- a free-standing (100) film of 8 cation layers cut from body-centred tetragonal (P42/mnm) AlN, indexed on a 5.3 × 5.3 × 3.1 Å cell, bare: r2SCAN+rVV10 (remark: not checked against measurements) average surface M–N_3c bond length 1.79 Å, mean QTAIM charge of surface N with 3 nearest-neighbour cations -2.35 e, average surface M–N_4c bond length 1.88 Å, mean QTAIM charge of surface N with 4 nearest-neighbour cations -2.42 e